| Formula | Symmetry | Theory | Result |
|---|---|---|---|
| Ba3Ce2ThBi6 | C2/m | r2SCAN+rVV10 | partial DOS of Bi 6p states at E_F per eV and Bi atom 0.18 |
| Pd6ZnAl | Cmmm | r2SCAN | partial DOS of Pd 4d states at E_F per eV and Pd atom 0.53; partial DOS of Zn 3d states at E_F per eV and Zn atom 0.012; partial DOS of Al 3p states at E_F per eV and Al atom 0.15 |
| Pr3 Sn5 | Cmcm, #63 | r2SCAN | partial DOS of Pr 5d states at E_F per eV and Pr atom 0.74; partial DOS of Sn 5s states at E_F per eV and Sn atom 0.099; partial DOS of Sn 5p states at E_F per eV and Sn atom 0.42 |
| Nb3 Ti3 Zr1 | P2_1/m, #11 | r2SCAN | partial DOS of Zr 4d states at E_F per eV and Zr atom 0.91; partial DOS of Ti 3d states at E_F per eV and Ti atom 1.20; partial DOS of Nb 4d states at E_F per eV and Nb atom 1.07 |
| Al2 Ti1 V1 | I4/mmm, #139 | r2SCAN | partial DOS of Ti 3d states at E_F per eV and Ti atom 0.59; partial DOS of V 3d states at E_F per eV and V atom 0.80; partial DOS of Al 3p states at E_F per eV and Al atom 0.14 |
| Ni2 Zn5 | P4/mbm, #127 | r2SCAN | partial DOS of Ni 3d states at E_F per eV and Ni atom 0.55; partial DOS of Zn 3d states at E_F per eV and Zn atom 0.007 |
| Mg2Ir2Zn | P4/mbm | r2SCAN | partial DOS of Ir 5d states at E_F per eV and Ir atom 0.94; partial DOS of Zn 3d states at E_F per eV and Zn atom 0.054 |
| Ba2 Ir1 Nd1 O6 | Fm-3m, #225 | r2SCAN | partial DOS of Ba 5d states at E_F per eV and Ba atom 0.063; partial DOS of Nd 5d states at E_F per eV and Nd atom 0.12; partial DOS of Ir 5d states at E_F per eV and Ir atom 1.63; partial DOS of O 2p states at E_F per eV and O atom 0.17 |